When rhombohedral sodium manganese iridium oxide (Na$_{2}$MnIrO$_{6}$) (R3, No. 146) is calculated with r2SCAN, the net magnetization is 0.0 μB per atom. When triclinic manganese titanium oxide (Mn$_{3}$TiO$_{6}$) (P1, No. 1) is calculated with r²SCAN+U, the calculated lowest direct bandgap is 0.83 eV. When NaLi2AlF6 (I41/acd) is calculated with r2SCAN, the mass density is 2.75 g/cc, the ΔE vs. competing phases is 19 meV atom⁻¹ and the cohesive energy E$_{c}$ is 4.75 eV/atom. When orthorhombic BiBaO$_{2}$Cl (Cmcm, No. 63) is calculated with HSE06+D3, the formation energy is -2.2 eV/atom. We ran HSE06 on cubic NaK$_{2}$SbF$_{6}$ (Fm$\bar{3}$m, No. 225) and found that its calculated lowest direct bandgap is 5.35 eV. We ran HSE06 on rhombohedral sodium copper indium iodide (NaCu$_{2}$InI$_{6}$) (R3, No. 146) and found that its calculated band-gap energy is 1.9 eV. We ran r²SCAN+U on tetragonal barium protactinium uranium oxide (BaPaUO$_{6}$) (P4/nmm, No. 129) and found that its formation energy is -3.7 eV/atom. We ran r²SCAN+U on orthorhombic sodium iron oxide (Na$_{5}$Fe$_{3}$O$_{8}$) (Cmm2, No. 35) and found that its formation energy is -1.6 eV/atom. We ran r2SCAN on rhombohedral Li-Pb compound Li$_{4}$Pb (R$\bar{3}$m, No. 166) and found that its modulus of rigidity is 13.5 GPa and its E is 34 GPa. We ran HSEsol on tetragonal LaSbSe (P4/nmm, No. 129) and found that its mass density is 6.92 g/cc and its ΔE vs. competing phases is -112 meV atom⁻¹. We ran r2SCAN on orthorhombic rubidium copper oxide (Rb$_{5}$Cu$_{4}$O$_{9}$) (Immm, No. 71) and found that its net magnetization is 0.0 μB per atom. When trigonal lithium aluminum hydride (P3$_{1}$21, No. 152) is calculated with r2SCAN, the net magnetization is 0.0 μB per atom. When tetragonal gold rhenium oxide (AuReO$_{4}$) (I4$_{1}$/a, No. 88) is calculated with r2SCAN, the mass density is 8.78 g/cc, the ΔE vs. competing phases is 145 meV atom⁻¹ and the cohesive energy E$_{c}$ is 4.83 eV/atom. When tetragonal thallium cadmium telluride (Tl$_{2}$Cd$_{3}$Te$_{4}$) (I$\bar{4}$2d, No. 122) is calculated with r²SCAN+rVV10, the mass density is 7.14 g/cc and the cohesive energy E$_{c}$ is 2.41 eV/atom. We ran HSE06 on ZnCl2 (Pnnm) and found that its calculated band-gap energy is 4.7 eV. When Na2B4O6(C2O4) (Pm) is calculated with r2SCAN, the mass density is 1.66 g/cc and the cohesive energy E$_{c}$ is 6.01 eV/atom. When NaBaO (P4/nmm) is calculated with r2SCAN, the mass density is 3.92 g/cc, the ΔE vs. competing phases is 77 meV atom⁻¹, the cohesive energy E$_{c}$ is 3.74 eV/atom and the N(E$_{F}$) is 0.19 per eV per atom. When orthorhombic europium hafnium sulfide (EuHfS$_{3}$) (Pnma, No. 62) is calculated with r2SCAN, the site magnetic moment (max.) is 6.75 μB, the magnetic polarization J is 0.00 T and the energy of the lowest non-ferromagnetic order relative to the ferromagnetic state is -5 meV per magnetic atom. We ran r²SCAN+U fit to orders, Monte Carlo on Cs2NiI4 (I4/mmm) (transition: Néel) and found that its Néel temperature from energy mapping is 172 K. When PtPbBi (P213) is calculated with r2SCAN, the net magnetization is 0.0 μB per atom. We ran DD-RSH-CAM with spin-orbit coupling on rhombohedral cesium bismuth sulfide (CsBiS$_{2}$) (R$\bar{3}$m, No. 166) and found that its calculated band-gap energy is 1.7 eV. As measured, CsBiS2 (γ) has a band gap of 1.1 eV. We ran r2SCAN on tetragonal manganese nickel germanide (Mn$_{2}$NiGe) (P4/mmm, No. 123) and found that its formation energy is -0.2 eV/atom. We ran r2SCAN on tetragonal Nb-Co-Rh compound NbCo$_{2}$Rh$_{5}$ (P4/mmm, No. 123) and found that its formation energy is -0.3 eV/atom. When hexagonal tin selenide (P6$_{3}$mc, No. 186) is calculated with r2SCAN, the formation energy is -0.4 eV/atom. In experiments on SnSe (Pnma), the formation enthalpy is -21.7 kcal/mol (298 K, hot-zone calorimetry).